Crystal  Case  Method  Remark  Result
amorphous InGaZnO4 quenched at 3 K/ps  O atom (bonded to 2 In and 2 Ga; to 1 In and 2 Ga without the defect; 3.13 Å from the defect) at an O vacancy holding one H (charge +1; as H on metal; the missing O was bonded to 2 In, 1 Ga and 1 Zn; nearest metals In at 2.1 Å, Zn at 2.2 Å, Ga at 2.2 Å, In at 2.8 Å and Ga at 3.3 Å)  r²SCAN  such values missed their lab check; a learned potential made the glass; includes a lasting rearrangement of the glass  ¹⁷O C_Q 2.65 MHz; EFG asymmetry parameter η 0.64
indium gallium oxide (amorphous, 3 In per 1 Ga)  O atom (bonded to 3 In; 2.52 Å from the defect) at interstitial H (charge -1; as H on metal; nearest metals In at 1.8 Å, In at 2.1 Å, In at 3.1 Å, In at 3.5 Å and In at 3.7 Å)  HSE06 on r2SCAN geometries  such values missed their lab check; a learned potential made the glass; usually not the lowest form at this charge  ¹⁷O C_Q 3.60 MHz
In-Ga-Zn oxide (amorphous, 1:1:4 metal atomic ratio)  O atom (bonded to 1 Ga and 2 Zn at 1.81 to 1.95 Å), melt-quench model no. 4, without defects  r2SCAN with semicore states  such values missed their lab check; a learned potential made the glass  ¹⁷O C_Q 5.21 MHz
In-Ga-Zn oxide (amorphous, 3:2:1 metal atomic ratio)  O atom (bonded to 2 In, 1 Ga and 1 Zn at 1.89 to 2.41 Å), melt-quench model no. 2, without defects  LAK on r2SCAN geometries  such values missed their lab check; a learned potential made the glass  ¹⁷O C_Q -3.61 MHz
In-Ga-Zn oxide (amorphous, 2:1:1 metal atomic ratio)  O atom (bonded to 2 In and 1 Ga; 2.86 Å from the defect) at an O vacancy (charge 0; the missing O was bonded to 2 In, 1 Ga and 1 Zn; nearest metals Ga at 1.7 Å, In at 2.0 Å, In at 2.2 Å, Zn at 2.2 Å and Zn at 3.1 Å)  r²SCAN  such values missed their lab check; a learned potential made the glass; it may ionize in a larger cell  ¹⁷O C_Q 3.30 MHz; EFG asymmetry parameter η 0.35